Calculated properties

In3 Ir2 Mg3 Pd1(10-10) slab (P-62m, No. 189), film thickness 19.9 Å by r2SCAN-L => E_vac − EF 4.1 eV
Al2 La1 Y4, (11-20)-oriented film, thickness: approx. 8 Å, indexing: ordered cell, substitution: Cd for outermost Al by DFT-PBEsol => E_vac − EF 3.3 eV